r²SCAN gives HfFePt2 [P4/mmm] a states at Fermi level with spin-orbit coupling of 0.38 per eV per atom and a cohesive energy with spin-orbit coupling of 6.03 eV/atom.
r²SCAN predicts that PrZn$_2$Al$_2$ [I4/mmm] has a mean Bader charge (Pr) of 1.42 e, a mean Bader charge (Zn) of -1.37 e and a mean Bader charge (Al) of 0.66 e.